DFT results

We ran PET-OMat-S (machine-learned potential) on SnGe4Si7 (P3m1, #156) and found that its elastic stiffness c44 is 41.75 GPa, its VRH Poisson's ratio is 0.227, its empirically estimated Vickers hardness is 7.101 GPa, its longitudinal sound speed in the polycrystalline material is 5.986 km s⁻¹, its transverse wave speed cT in a polycrystalline solid is 3.556 km s⁻¹ and its θD from the mean sound velocity is 415.0 K.
When InNi2Pd (P4/mmm, #123) is calculated with MACE-MPA-0 (machine-learned potential), the elastic stiffness c44 is 82.63 GPa, the VRH Poisson's ratio is 0.317, the longitudinal sound speed in the polycrystalline material is 4.694 km s⁻¹, the transverse wave speed cT in a polycrystalline solid is 2.432 km s⁻¹ and the θD from the mean sound velocity is 334.1 K.
We ran MACE-MPA-0 (machine-learned potential) on AuPdTi2La (I4mm, #107) and found that its elastic stiffness c44 is 7.91 GPa, its VRH Poisson's ratio is 0.455, its longitudinal sound speed in the polycrystalline material is 3.587 km s⁻¹, its transverse wave speed cT in a polycrystalline solid is 1.032 km s⁻¹ and its θD from the mean sound velocity is 125.5 K.
We ran PET-MAD-S 1.6 (machine-learned potential) on RbKSeS (P3m1) and found that its elastic stiffness c44 is 11.12 GPa, its VRH Poisson's ratio is 0.245, its longitudinal sound speed in the polycrystalline material is 3.349 km s⁻¹, its transverse wave speed cT in a polycrystalline solid is 1.946 km s⁻¹ and its θD from the mean sound velocity is 197.3 K.